We ran r2SCAN on HSE06 geometries on Ga-site Cd (Cd$_{Ga}$) in hexagonal gallium(III) nitride (charge 0, spin 1/2, about Cs symmetry, nucleus: Ga with 4 N at 1.94 to 1.95 Å, 1.95 Å from the atom with the most spin) (remark: the isotropic part lacks core polarization; in a test radical the isotropic part was over 25% off the all-electron value) and found that its ⁶⁹Ga isotropic hyperfine coupling is -70.8 MHz and its ⁶⁹Ga anisotropic hyperfine parameter b (A∥ = a + 2b) is 1.55 MHz.